DFT results

a-SiO<sub>2</sub> with an OH site density of 4.1 sites/nm², tricarbonyl(trimethylenemethane)ruthenium adsorbed on a full inhibitor layer of 2,2,6,6-tetramethyl-3,5-heptanedione (enol) (bound by Hthd + OH* → C11H19O2* + H2O; 1.4 per nm²), less one molecule per cell,, 1.45 nm² surface unit cell by optB88-vdW//r2SCAN+rVV10 (remark: not checked against measurements; one patch of a glass that a learned potential made; the slab has a lower form) -> energy of molecular adsorption, with negative values meaning bound -1.03 eV
Ru (0001), bare, WCl5 adsorbed, 1.01 nm² surface unit cell by optB88-vdW//r2SCAN+rVV10 (remark: not checked against measurements) -> energy of molecular adsorption, with negative values meaning bound -4.58 eV